Computed values

crystal, case, method, remark, result
BPSG with an atomic ratio B:P:Si = 3:2:14 (modeled as Si28B6P4O75), "reaction Si-O + HCl → Si-Cl + H-O of one molecule with one Si-O bond, in the product state after cleavage of one typical Si–O bond (length 1.61 Å, Si–O–Si angle 150°, Si center bound to 4 O, departing O to 2 Si)", r2SCAN+rVV10, the glass is a bond-switching model, distance from the attacked Si to the leaving O 3.37 Å; distance from the attacked Si to the molecule's Cl 2.02 Å; distance from the molecule's Cl to the transferred H 2.76 Å; distance from the leaving O to the transferred H 0.96 Å
bilayer of MoSiGeN4 (N-Si-N-Mo-N-Ge-N from the bottom) on MoSi2N4 in AbBcBbA BaAcAaB stacking, "stacking written from the bottom layer up, anion sites capitalized, lattice mismatch fully accommodated by strain", r2SCAN+rVV10, not checked against measurements, interlayer spacing between the facing atomic planes 2.886 Å; electrostatic potential step (vacuum above minus below) -580.5 mV; interlayer shear mode of rigid layers 24.7 cm-1; interlayer breathing mode of rigid layers 34.4 cm-1; electron transfer from the lower layer to the upper 0.00 ×10¹² cm⁻²